First-principles data

[rVV10] Pb3CdSSe3 (Imm2, no. 44): volume = 28 Å³/atom
[LDA] NiO2 (I4_1/amd, no. 141): volume = 10 Å³/atom